- ZnTe (P6422): r²SCAN and r²SCAN+rVV10 ε_∞ 10.9, ionic part of the relative permittivity 5.34, optical index n 3.30, birefringence δ 0.380, sub-gap reflectivity R 0.286, electronic polarisability 9.33 Å³ per formula unit [lab value: ZnTe (cubic, F-43m): electronic permittivity 7.3 (300 K), refractive index 2.719 (at 2000 nm)]